DFT results

Compound & Space group & System & Functional & Result & experiment \\
\hline
SnMgSeO6 & P312 & - & DFT (PBEsol) & C33 155.6 GPa; C44 40.06 GPa; polycrystalline Poisson's ratio ν (Hill average) 0.292; speed of sound (longitudinal, polycrystalline) 6.158 km/s; polycrystalline transverse sound velocity 3.337 km/s; Debye temperature derived from elastic moduli 496.9 K & - \\
Nb2Zr2CN & P3m1 & - & DFT (PBEsol) & C33 330.0 GPa; C44 37.80 GPa; polycrystalline Poisson's ratio ν (Hill average) 0.353; speed of sound (longitudinal, polycrystalline) 6.019 km/s; polycrystalline transverse sound velocity 2.866 km/s; Debye temperature derived from elastic moduli 390.5 K & - \\
GaGe2Sb & I-42d & - & DFT (PBEsol) & C33 89.70 GPa; C44 42.52 GPa; polycrystalline Poisson's ratio ν (Hill average) 0.246; Vickers hardness (empirical model) 5.163 GPa; speed of sound (longitudinal, polycrystalline) 4.333 km/s; polycrystalline transverse sound velocity 2.516 km/s & - \\
SrMgAgSn2 & I-4m2 & - & DFT (PBEsol) & C33 96.22 GPa; C44 25.77 GPa; polycrystalline Poisson's ratio ν (Hill average) 0.286; speed of sound (longitudinal, polycrystalline) 3.760 km/s; polycrystalline transverse sound velocity 2.059 km/s; Debye temperature derived from elastic moduli 231.5 K & - \\
Zn3Ca2Si & R-3m & - & DFT (PBEsol) & C33 99.72 GPa; C44 41.54 GPa; polycrystalline Poisson's ratio ν (Hill average) 0.234; speed of sound (longitudinal, polycrystalline) 5.030 km/s; polycrystalline transverse sound velocity 2.965 km/s; Debye temperature derived from elastic moduli 369.5 K & - \\
SnAgBa & P6_3/mmc & - & DFT (PBEsol) & C33 39.93 GPa; C44 16.06 GPa; orientationally averaged unscreened plasma frequency 3.753 eV; ħω_p,ab 4.311 eV; unscreened plasma frequency along c 2.255 eV; mean ρ0 × λ over crystal directions 14.88 10⁻¹⁶ Ω m² & - \\
AlInSe2 & I4/mcm & - & hybrid DFT (HSE06) & C33 89.49 GPa; C44 23.89 GPa; maximum zone-centre vibrational frequency of the computational cell 441.1 1/cm; polycrystalline Poisson's ratio ν (Hill average) 0.203; speed of sound (longitudinal, polycrystalline) 3.581 km/s; polycrystalline transverse sound velocity 2.186 km/s & - \\
MgVGe & P4/nmm & - & HSEsol & C33 220.7 GPa; C44 59.41 GPa; polycrystalline Poisson's ratio ν (Hill average) 0.254; speed of sound (longitudinal, polycrystalline) 6.052 km/s; polycrystalline transverse sound velocity 3.476 km/s; Debye temperature derived from elastic moduli 454.6 K & - \\
AlHg2CuS4 & I-4 & - & DFT (PBEsol) & C33 88.75 GPa; C44 33.46 GPa; polycrystalline Poisson's ratio ν (Hill average) 0.353; speed of sound (longitudinal, polycrystalline) 4.176 km/s; polycrystalline transverse sound velocity 1.991 km/s; Debye temperature derived from elastic moduli 240.4 K & - \\
Cu2Pd3W & P4/mmm & - & DFT (PBEsol) & C33 238.1 GPa; C44 127.4 GPa; orientationally averaged unscreened plasma frequency 5.345 eV; ħω_p,ab 5.527 eV; unscreened plasma frequency along c 4.958 eV; mean ρ0 × λ over crystal directions 9.460 10⁻¹⁶ Ω m² & - \\
Sr2Cu & I4/mcm & - & DFT (PBEsol) & C33 38.79 GPa; C44 7.50 GPa; orientationally averaged unscreened plasma frequency 3.385 eV; ħω_p,ab 3.359 eV; unscreened plasma frequency along c 3.434 eV; mean ρ0 × λ over crystal directions 19.02 10⁻¹⁶ Ω m² & - \\
InTi2HfC & P4/mmm & - & SOGGA & C33 345.0 GPa; C44 77.10 GPa; polycrystalline Poisson's ratio ν (Hill average) 0.247; speed of sound (longitudinal, polycrystalline) 5.861 km/s; polycrystalline transverse sound velocity 3.398 km/s; Debye temperature derived from elastic moduli 447.8 K & - \\
Li2SiF6 & P-31m & - & DFT (PBEsol) & C33 162.6 GPa; C44 36.73 GPa; polycrystalline Poisson's ratio ν (Hill average) 0.235; speed of sound (longitudinal, polycrystalline) 6.195 km/s; polycrystalline transverse sound velocity 3.644 km/s; Debye temperature derived from elastic moduli 574.2 K & - \\
Mo2HfSiC4 & P3m1 & - & DFT (PBEsol) & C33 260.8 GPa; C44 46.39 GPa; polycrystalline Poisson's ratio ν (Hill average) 0.384; speed of sound (longitudinal, polycrystalline) 6.113 km/s; polycrystalline transverse sound velocity 2.655 km/s; Debye temperature derived from elastic moduli 382.5 K & - \\
rhombohedral TiBaO3 & - & external pressure of 8 GPa & DFT (PBEsol) & C33 352.3 GPa; C44 80.93 GPa; polycrystalline Poisson's ratio ν (Hill average) 0.276; speed of sound (longitudinal, polycrystalline) 7.011 km/s; polycrystalline transverse sound velocity 3.901 km/s; Debye temperature derived from elastic moduli 564.3 K & TiBaO3 (P4mm) at ambient pressure: Poisson's ratio 0.34 (296 K), longitudinal speed of sound 5.5 km/s, transverse speed of sound 3160 m/s (298 K, poled ceramic, constant D (piezoelectrically stiffened)) \\
WMo8 & I4/mmm & - & DFT (PBEsol) & C33 502.5 GPa; C44 112.0 GPa; polycrystalline Poisson's ratio ν (Hill average) 0.301; speed of sound (longitudinal, polycrystalline) 6.346 km/s; polycrystalline transverse sound velocity 3.386 km/s; Debye temperature derived from elastic moduli 452.9 K & - \\